Within r²SCAN, trigonal C2Nb3P2Ti (P3m1, no. 156) is found to have a ΔEf of -1.0 eV/atom. Within r2SCAN+SOC, cubic GePtTe (P213, no. 198) is found to have a ΔEf of -0.5 eV/atom. Within HSE, tetragonal HfSe4Sr2 (I4/mmm, no. 139) is found to have a ΔEf of -1.8 eV/atom. Within SevenNet-l3i5 (machine-learned potential), cubic CaMgTl2 (Fm-3m, no. 225) is found to have a ΔEf of -0.3 eV/atom.